| compound | space group | system | theory | a-axis κph within one 100 nm crystallite [W/mK] | intragrain lattice thermal conductivity along b for a grain size of 100 nm [W/mK] | lattice contribution to the thermal conductivity along c within one grain of size 100 nm [W/mK] |
|---|---|---|---|---|---|---|
| monoclinic CsScGeS₃ | P2₁/m, monoclinic | calculated at 300 K | r²SCAN+rVV10 | 0.71 | 2.6 | 0.77 |